Calculated properties

CaCu3O4 [Cmmm], -1.5% uniaxial strain along [010], other dimensions held; hybrid DFT (HSE06) (remark: doubtful); maximum spin magnetic moment on a single atom 0.647 μ_B
MgFeSn [P4/nmm], spins up-up-down-down; DFT (PBEsol); maximum spin magnetic moment on a single atom 2.043 μ_B; D(E) averaged from about 0.4 eV below to about 0.4 eV above E_F 0.796 states/eV per atom